According to r2SCAN+rVV10, cadmium incorporated on the gallium sublattice in L21 NbCo<sub>2</sub>Ga (1 in 8) has a density of states N(E) averaged over approximately E<sub>F</sub> ± 0.4 eV of 0.324 states/eV per atom, an electron spin polarization in an energy window around E<sub>F</sub> of 61.97 %, a net magnetic moment of the simulation cell (spin only) of 15 Bohr magnetons and a highest spin magnetic moment among all atomic sites of 1.124 Bohr magnetons. According to rVV10, a nanosheet of Pd<sub>5</sub>BiSe<sub>2</sub> (I4/mmm) (3 layers) has a work function of 4.79 eV. At the PET-OMAD-S (machine-learned potential) level, Lu<sub>3</sub>Ru<sub>2</sub>Al (P4/mmm) shows a cell volume per atom of 19.0 Å³ per atom. At the r2SCAN0 level, molybdenum incorporated on the titanium sublattice in ilmenite NiTiO<sub>3</sub> (R-3) (12.5% Mo) (remark: not the ground state; doubtful) shows a calculated max. energy gap near E<sub>F</sub> of 2.779 eV, a calculated energy gap between occupied and unoccupied states of 2.779 eV, a net magnetic moment of the simulation cell (spin only) of 14 Bohr magnetons and a highest spin magnetic moment among all atomic sites of 1.759 Bohr magnetons.